Simulation summary

1. Si3≡Si• center near the Si(001)/nitrided SiO₂ interface, Si side of interface 1, d = 1.4 Å: HSE (remark: one site in one model; one charge is only metastable; this method failed its lab check) E_t − E_v (+1/0), Si -0.08 eV
2. O vacancy near the interface in HfO₂/SiO₂/Si(001), 1.3 Å into amorphous SiO₂ from interface 4, the lower (001) face of Si against SiO₂, site bonded to 2 Si: HISS (remark: one site in one model; one charge is only metastable; the same calculation in HSE06 missed its lab check) E_t − E_v (+2/0), Si -0.25 eV, E_t − E_v (+1/0), Si -0.76 eV